{"compound": "adsorbate-free Cu(111)", "system": "surface Cu atom (bonded to 9 Cu, and to Cl and Al of the adsorbate; 0.1 Å above the adsorbate-free surface's top heavy atom) beside intact adsorbed AlMe2Cl, coverage 1.14 × 10¹⁴ cm⁻²", "method": "RPBE ΔSCF on r²SCAN+rVV10 geometries", "remark": "its lab check passed, but had no case like this", "Cu 2p3/2 BE (vs. EF, one-point calibration to experiment) [eV]": 932.69, "Cu 2p3/2 chemical shift referenced to the substrate's own Cu 2p3/2 line [eV]": -0.12}